formula & symmetry & method & remark & result \\
\hline
LiHg2InTe4 & I-42m & PBEsol & without LO-TO splitting & highest zone-center phonon 321 cm-1 \\
NaCu2P2 & I4/mmm & PBEsol & - & resistivity at 300 K of a square wire 8 nm wide 25.8 μΩ cm \\
RbB2F7 & Cm & HSE06 & - & calculated band gap 10.35 eV \\
TlPbPS4 & Pnma & r²SCAN+rVV10 & without LO-TO splitting & highest zone-center phonon 567 cm-1 \\
Na5Li3Nb8O24 & R3 & r2SCAN & - & calculated least direct gap 3.66 eV \\
Nb3GaB4 & R-3m & r2SCAN & - & density 7.17 g/cm³; energy above competing phases 63 meV/atom; cohesive energy 6.54 eV/atom; states at Fermi level 0.34 per eV per atom \\
Pd2PtGa6 & P-3m1 & r²SCAN, for the best-conducting or the mean polarisation & above a zero of ε1 at 2.91 eV that is too damped to count & energy of the lowest plasmon for the best-conducting or the mean polarisation 14.83 eV \\
NaCuS & P63/mmc & r²SCAN+rVV10 & - & lowest optical vibration at Γ 68 cm⁻¹; highest vibration at Γ, without the longitudinal shift 278 cm⁻¹ \\